formula	space group	case	method	calculated Eg^dir [eV]	measured
GaAl2As3	I-4m2, #119	(100) face, thickness t = 4.0 Å	LDA	1.791	-
A-type scandium oxide	-	-	GGA-PBE	3.912	Sc2O3 (cubic, Ia-3): band gap = 6.0 eV
Sn2GeZnO4	Pm, #6	-	r²SCAN+rVV10	2.112	-
Bi3SbTe6	Cm, #8	-	HSE06	0.425	-